Calculated properties

β-silicon nitride (space group P63/m, #176), hydrogen at an interstitial site adjacent to carbon replacing silicon, in its lowest form at each charge | HSE06 (remark: not checked against measurements) | relaxation volume (charge state -1, electron reservoir at the VBM) -3.1 Å3 | relaxation volume in charge state -1 with the Fermi level at the conduction band minimum -5.3 Å3 | biaxial strain coefficient of the formation energy ((001) plane, tensile strain positive) in charge state -1, Fermi energy at the valence-band maximum -65 meV/% | dE_f/dε for uniaxial stress ∥ [100] (ε > 0 in tension, q = -1, EF = E_VBM, min. over orientations) -78 meV/% | formation energy change per unit tensile strain under [100] uniaxial stress, highest value over orientations, q = -1, EF at the valence band maximum 44 meV/%
*TiI4 → *TiI3 + *I on the N/Ti-terminated TiN(100) facet | rev-vdW-DF2 (remark: DFT didn't follow the whole path) | TS Ti···I distance (bond cleavage) 2.71 Å | modulus of the imaginary harmonic frequency of the transition structure on a rigid slab 25 cm^-1 | net atomic Bader charges summed over the adsorbate in the transition state -0.73 e | E_ZPE(TS) − E_ZPE(IS) 0.00 eV
tantalum disilicide (TaSi2) (space group P6222, #180), hydrogen at an interstitial site | r²SCAN + defect scattering theory (remark: not checked against measurements) | average residual resistivity per at.% over crystal directions, dilute limit 3.24 μΩ cm per at.% | a-axis residual resistivity per atomic percent in the dilute limit 4.06 μΩ cm per at.% | residual resistivity increase per at.% of defects along [001], dilute limit 1.59 μΩ cm per at.%
5-layer stack of GaS in AbbA CaaC AbbA CaaC AbbA stacking, sites lettered from the bottom, anions in capitals | rev-vdW-DF2 with spin-orbit coupling (remark: not checked against measurements) | conduction band minimum at Γ relative to the top vacuum level -4.194 eV | layer 1 contribution to the CBM (layers counted from the bottom) 13 % | layer 2 contribution to the CBM (layers counted from the bottom) 23 % | layer 3 contribution to the CBM (layers counted from the bottom) 27 % | layer 4 contribution to the CBM (layers counted from the bottom) 23 % | layer 5 contribution to the CBM (layers counted from the bottom) 13 %
isolated system of one neutral iron atom and one neutral bromine atom, lowest electronic state found, head-on collision, by centre-of-mass energy | scalar-relativistic PBE0 (remark: not checked against measurements) | r_min at 1 eV 1.700 Å | r_min at 3 eV 1.627 Å | r_min at 10 eV 1.471 Å | r_min at 30 eV 1.267 Å | r_min at 100 eV 1.013 Å | r_min at 300 eV 0.794 Å
pristine W(110), reaction MoOCl4 → MoOCl3* + Cl* at a full inhibitor layer of butanal (bound by butanal → C4H7O* + ½ H2; 4.0 per nm²), less one molecule per cell,, 1.48 nm² cell, gas at 10 Pa | transition-state theory on rev-vdW-DF2//r²SCAN+rVV10 (remark: not checked against measurements; from a constrained structure, not a true saddle; the inhibitors move aside, over an unknown barrier; with estimated vibrations) | activation energy for reaction out of the adsorbed state from the Arrhenius equation at 400 °C 0.32 eV | log10 k_fwd (k_fwd in s⁻¹, adsorbed reactant) at 400 °C 10.8 | log10 of the back-reaction rate constant in s⁻¹ at 400 °C 9.7 | log10(r_fwd / s⁻¹) per site at 400 °C, reverse reaction neglected 4.1
C interstitial near the SiO2/4H-SiC(1-100) interface, 0.1 Å into the amorphous SiO2 from interface 1, bonded to 1 C + 1 O + 1 Si at charge +2, bonded to 1 C + 3 Si at charge -2 | HSE06 (remark: one site in one model) | total spin magnetic moment (q = -1) 1 μB | length of the shortest bond formed by the C atom, with C, in the -1 charge state 1.476 Å | IAO partial charge on C (charge state -1) -0.68 e | largest atomic Hirshfeld spin population, on C, charge state -1 0.48 μB
silicon (Si), carbon at an interstitial site adjacent to platinum at a substitutional site, charge +1, spin 1/2, about Cs symmetry, nucleus: Si with 1 C at 1.84 Å, 3 Si at 2.33 to 2.44 Å and 1 Pt at 2.68 Å, 1.84 Å from the atom with the most spin | PBEsol on HSE06 geometries | Voronoi atomic spin population ρ 0.017 electrons
electron-induced dipolar dissociation of gaseous SiH2(NH2)2 into SiH2(NH2)⁺ and NH2⁻ | PBE0-D3(BJ)//ωB97X-D3(BJ) (remark: not checked against measurements) | 0 K thermochemical threshold energy 10.61 eV
amorphous mixed oxide of indium, gallium and zinc in the atomic proportions 3:1:2, metal atom (of those within 4 Å) whose 1s level changes most at an O vacancy (charge +2) | r²SCAN ΔSCF (remark: not checked against measurements; a learned potential made the glass; some sites include a lasting rearrangement of the glass) | In 3d ΔBE spread (1σ over the 12 selected sites that are In) 0.22 eV | Zn 2p ΔBE spread (1σ over the 9 selected sites that are Zn) 0.18 eV
hafnia (HfO2), O recoil, monoclinic baddeleyite structure, axes a < b < c, β = 99°, bonded to 4 Hf, 192-atom cell at 0 K, kicked along [0.99 -1 -0.94], 71° from pointing at a bonded neighbour, on a line that passes 0.1 Å from the O atom 3.6 Å ahead, one trajectory after a recoil of 14.3 eV | RPBE on r²SCAN geometries (remark: not checked against measurements; may be off, as a trajectory didn't conserve energy well) | maximum potential energy along the trajectory relative to the perfect crystal 11.00 eV
pristine Pt(111), one impact of a neutral 14.3 eV Xe atom, incident at 45° from the normal, on a line that passes 1.17 Å from Pt at the top and 1.94 Å from Pt at the top, slab at 0 K, depths below the host's highest atom, negative above it | r²SCAN molecular dynamics (remark: one trajectory, not a mean) | distance between the projectile and the closest atom at time 1.3 fs 4.45 Å | distance between the projectile and the closest atom at time 16.5 fs 3.98 Å | distance between the projectile and the closest atom at time 30.6 fs 3.51 Å | distance between the projectile and the closest atom at time 44.8 fs 3.11 Å | distance between the projectile and the closest atom at time 59.1 fs 2.70 Å | distance between the projectile and the closest atom at time 74 fs 2.18 Å
F_O in a-InGaZnO4 (cooling rate 270 K/ps), mean over sites, Fermi level at the conduction band minimum, against ½F2 and ½O2 | r2SCAN (remark: a learned potential made the glass; not checked against measurements) | formation energy of the defect in the +1 charge state -0.96 eV
Al(CH₃CH(CH₂)CH₃)2Cl adsorbed on the Al-terminated RuAl(100) surface | r²SCAN+rVV10//rev-vdW-DF2 (remark: the same calculation in rev-vdW-DF2 missed its lab check) | ΔE_ads (negative for stable adsorption) -2.17 eV | formation energy taking Al(s), CH4(g), HCl(g) and H2(g) as the reference states 2.45 eV
Cl substituting for Si at the coincidence interface of B20 CoSi(001) with bcc Ta(110), substituting on the most open Si site, one solute atom per 1.15 nm², matched at 6:15 surface cells, rotated by 1°, Ta strained by 2.7% and -3.2% | r2SCAN (remark: not checked against measurements; an idealized interface, with no sites tried inside the Ta; the host has moments that may be an artifact; the interface was relaxed in a higher electronic state) | impurity segregation energy with respect to a substitutional lattice site in bulk CoSi (negative if bound) -2.69 eV
single Mn atom on unsupported 1H-phase MoSe2 monolayer with a pore left by removing one Mo and its full shell of six Se | RPBE on r²SCAN+rVV10 geometries (remark: the same calculation in r2SCAN+rVV10 missed its lab check; the empty opening is metastable; a lower state that displaces an atom of the sheet isn't counted) | maximum binding energy over all sites, relative to the free atom (positive = bound) 4.44 eV | energy at the most stable site relative to an adatom on the pristine sheet -4.27 eV
SiH4 + bare wurtzite ZnO(10-10) system, coverage 0.75 per nm², intact | RPA+rSE@PBEsol//r²SCAN+rVV10 (remark: not checked against measurements; at best metastable, as a reacted form is lower in r2SCAN+rVV10) | binding energy to the surface (negative if bound) -0.47 eV
polar orthorhombic (Pca21) Hf0.5Zr0.5O2 with Ga on 12.5% of the cation sites and compensating vacancies on 3.12% of the O sites, stress-free, one quasi-random Hf14Zr14Ga4O62 cell, single domain, axis 1 the long one and 3 along the polarization as counted from fluorite | r²SCAN+rVV10 (remark: not checked against measurements) | piezoelectric tensor component e33 -1.40 C m⁻² | piezoelectric tensor component e31 -1.51 C m⁻² | piezoelectric tensor component e32 -1.61 C m⁻² | piezoelectric tensor component e15 -0.15 C m⁻² | piezoelectric tensor component e24 0.61 C m⁻²
a-Ga-Zn-O (cation ratio Ga:Zn = 1:1), O atom (bonded to 2 Ga and 2 Zn; 3.61 Å from the defect) at an O vacancy (charge +2; the missing O was bonded to 2 Ga and 2 Zn; nearest metals Ga at 2.5 Å, Zn at 2.6 Å, Zn at 3.0 Å, Ga at 3.1 Å and Zn at 3.1 Å) | r2SCAN (remark: not checked against measurements; a learned potential made the glass; without the cell's charged background, about 0.2 eV higher per unit of positive charge; with the core hole its sign may differ) | initial-state oxygen 1s core-electron binding energy minus its mean value in the film without defects 0.31 eV | defect-induced initial-state shift in the O 1s binding energy of the same atom 0.21 eV
*Al(C2H5)2Cl → *Al(C2H5)2 + *Cl on the Al/Rh-terminated RhAl(110) facet | harmonic transition-state theory on r²SCAN+rVV10//rev-vdW-DF2 (remark: the same calculation in rev-vdW-DF2 missed its lab check on barriers) | 200 °C forward rate constant, log10(k/s⁻¹) 10.6 | 300 °C forward rate constant, log10(k/s⁻¹) 11.2 | 400 °C forward rate constant, log10(k/s⁻¹) 11.6 | log10(k_rev/s⁻¹) at 300 °C, per site at unit coverages 10.4 | log10 of the reactive sticking probability at 300 °C 0.0
a-Al2O3 on a-In3GaZn2O8, Al atom (bonded to 4 O at 1.69 to 1.99 Å; 3.2 Å from the defect's centre; 1.2 Å into the amorphous Al2O3 from the interface) at an O vacancy with added 2 H (charge +4; 0.3 Å into the amorphous In3GaZn2O8 from the interface) in a stack | HSE06 ΔSCF (remark: atoms' shifts narrowly missed their lab check; one small model of the interface; includes a wider rearrangement of the stack; the passivant doesn't stay bonded at the defect; a lower structure may be missing; the frozen core made Al's shifts 12% off in test molecules) | defect-induced shift in the Al 2p binding energy of the same atom 1.55 eV
the reaction CHC* → C2* + H* on Al/Ir-terminated IrAl(110) | rev-vdW-DF2 | TS C···H distance (bond cleavage) 1.48 Å | modulus of the imaginary harmonic frequency of the transition structure on a rigid slab 1112 cm^-1 | net atomic Bader charges summed over the adsorbate in the transition state -1.19 e | E_ZPE(TS) − E_ZPE(IS) -0.13 eV
GeSi3 (space group P-4m2), K on Ge's site, an ordered alloy | DD-RSH-CAM (remark: this method missed its lab check) | most positive stable charge state 1 e | lowest thermodynamically stable charge state -1 e
[MnO4]- (solvent: water), tetrahedral, singlet | B3LYP-D4/C-PCM with 12 explicit outer waters | average Mn=O bond length 1.595 Å | mean count of donated hydrogen bonds to outer-sphere water 0.0 | mean number of H-bonds accepted by the solute from the outer waters 4
monoclinic zirconium dioxide, tellurium replacing oxygen, on the O site with 3 Zr neighbours at a mean 2.09 Å, net spin 0 μB at charge 0 and 1 μB at charge -1 | DD-r²SCAN | offset ΔQ of the potential energy curve minima for charge states 0 and -1 2.02 amu^½ Å | maximum atomic displacement between charge states 0 and -1 0.18 Å
the reaction Ti(C6H6)* → Ti(cyclo[CCHCHCHCHCH])* + H* on Si-terminated C54-TiSi2(111) | harmonic transition-state theory on RPBE//rev-vdW-DF2 (remark: the barrier may be too low, as DFT didn't follow the whole path) | 200 °C forward rate constant, log10(k/s⁻¹) -8.2 | 300 °C forward rate constant, log10(k/s⁻¹) -4.6 | 400 °C forward rate constant, log10(k/s⁻¹) -2.1 | log10(k_rev/s⁻¹) at 300 °C, per site at unit coverages 0.6
a-Ga-Zn-O (cation ratio Ga:Zn = 1:2), O atom (neighbours Ga at 1.87 Å (which has 3 O), Zn at 1.94 Å (5 O), Zn at 2.02 Å (4 O), Zn at 2.32 Å (4 O); 2.11 Å from the defect) at an O vacancy holding one H (charge 0; as H on metal; the missing O was bonded to 1 Ga and 2 Zn; nearest metals Zn at 1.4 Å, Zn at 2.0 Å, Ga at 2.6 Å, Ga at 3.2 Å and Zn at 3.5 Å) | r2SCAN (remark: a learned potential made the glass; this form is never the stable one in HSE06) | s-orbital spin population in the atom's PAW sphere 0.003 electrons | spin-up minus spin-down p occupancy of the atom's PAW sphere 0.065 electrons
gas-phase DI channel e⁻ + CHF2I → 2e⁻ + CF2I⁺ + H | CCSD(T)//ωB97X-D3(BJ) | 0 K thermochemical threshold energy 12.26 eV
indium(III) nitride (InN), boron at an interstitial site | HSE06 + a hydrogenic model with r²SCAN's band mass (remark: an unsure finite-size correction; a lower state may be missing; this method missed its lab check) | charge-state transition level (2+/3+) referenced to the VBM 0.63 eV | charge-state transition level (2+/3+) under the CBM 0.05 eV | charge-state transition level (+/2+) referenced to the VBM 0.66 eV | charge-state transition level (+/2+) under the CBM 0.02 eV | charge-state transition level (0/+) referenced to the VBM 0.68 eV | charge-state transition level (0/+) under the CBM 0.00 eV
dissociative electron attachment to gas-phase MoOF4 yielding MoF4⁻ + O | r²SCAN-D4//ωB97X-D3(BJ) (remark: not checked against measurements) | 0 K thermochemical threshold energy 4.08 eV
one Sb atom on free-standing monolayer 1H-WSe2 with a vacancy of one W and three of its Se neighbours (cut from the upper face) | r²SCAN+rVV10 (remark: not checked against measurements; leaving the opening costs more) | penetration barrier from above, relative to the landing site 1.20 eV | activation energy for passing through the sheet from below, starting from the landing site 1.10 eV
the product complex of the gas-phase abstraction NiCl2 + SiH3 → NiCl + SiH3Cl, doublet | ωB97X-D3(BJ) | interatomic distance R(Ni-Cl) for the bond cleaved during the reaction 3.71 Å | Mayer bond index of the Ni-Cl bond that the reaction cleaves 0.00 | Si-Cl internuclear distance for the bond formed in going from reactants to products 2.02 Å | Mayer bond order (MBO) of the Si–Cl bond created during the reaction 1.23